Computed values

[PBEsol] Ba4SrAu2S7O (No. 8), ε_biax = +1.5% in the (100) plane: energy relative to the unstrained structure = 1.766 meV/atom, mean in-plane stress σ_∥ (positive = tensile) = 0.715 GPa
[r2SCAN] hexagonal La2O3 (P-3m1), -1% uniaxial strain along [1-100]: energy relative to the unstrained structure = 0.490 meV/atom, σ (uniaxial, tension positive) = -0.910 GPa
[MACE-MPA-0+D3(BJ) (machine-learned potential)] alpha-Ge3N4, uniaxial [11-20] strain of +2.4%: energy relative to the unstrained structure = 4.734 meV/atom, σ (uniaxial, tension positive) = 5.090 GPa
[rVV10] In2Se5S (P1), -1% uniaxial strain along [001]: energy relative to the unstrained structure = 0.273 meV/atom, σ (uniaxial, tension positive) = -0.301 GPa
[MACE-MPA-0 (machine-learned potential)] Pd2PtSn (No. 123), -4.5% (001) biaxial strain, out-of-plane dimension fixed: energy relative to the unstrained structure = 86.95 meV/atom, mean in-plane stress σ_∥ (positive = tensile) = -20.88 GPa
[rigid-ion Morse (force field)] θ-Al2O3, -1.5% [010] uniaxial strain, lateral dimensions fixed: energy relative to the unstrained structure = 2.486 meV/atom, σ (uniaxial, tension positive) = -6.079 GPa
[r2SCAN] 2H-SiC (P63mc), +1.6% biaxial strain in the (11-20) plane: energy relative to the unstrained structure = 9.362 meV/atom, mean in-plane stress σ_∥ (positive = tensile) = 8.855 GPa
[MACE-MPA-0+D3(BJ) (machine-learned potential)] Te2Se (No. 160), ε_biax = -1% in the (0001) plane: energy relative to the unstrained structure = 1.166 meV/atom, mean in-plane stress σ_∥ (positive = tensile) = -0.648 GPa
[r2SCAN] CaCd2Zn2Te5 (R3m), +1.5% uniaxial strain along [0001]: energy relative to the unstrained structure = 1.415 meV/atom, σ (uniaxial, tension positive) = 0.896 GPa
[SevenNet-0 (machine-learned potential)] K2HfCl2I4 (C2/m), +2.4% uniaxial strain along [001]: energy relative to the unstrained structure = 0.765 meV/atom, σ (uniaxial, tension positive) = 0.244 GPa
[HSE06] Hg5Se2Te3 (R3m), +1.5% uniaxial strain along [1-100], other dimensions held: energy relative to the unstrained structure = 1.549 meV/atom, σ (uniaxial, tension positive) = 1.008 GPa
[PBEsol] wurtzite ZnS, +4.5% [1-100]/[0001] shear strain: energy relative to the unstrained structure = 3.450 meV/atom, τ = 1.279 GPa